Computed values

With r2SCAN, we obtain for interstitial Cl in NbB2 (space group P6/mmm) (most stable site, Cl next to 1 B) (remark: the real crystal is probably full of vacancies, unlike this ideal one) a Cl vibrational energy ħω (lowest of three modes, frozen host lattice) of 55 meV, a second-lowest of the three local vibrational mode energies of Cl (host atoms fixed) of 55 meV and a highest vibrational mode energy ħω of Cl (host atoms fixed) of 61 meV.
Calculations on the band of the Si-O stretch of OH bonded to Si (mixed with the bend of OH bonded to Si; motion of the slab's own bonds; the higher in wavenumber of 2 such; one mode per cell) at the reacting site before the step O-H* + SiMe2(NMe2)2 → O-SiMe(NMe2)2* + CH4 on a-SiO2 terminated by OH at an areal density of 4.1 nm⁻² (in-plane cell area of 1.5 nm²) with PBEsol (remark: not checked against measurements; one small patch, and a learned potential made the glass; rough, from few k-points) yield an IR intensity per cell summed over both in-plane directions of 41 km/mol.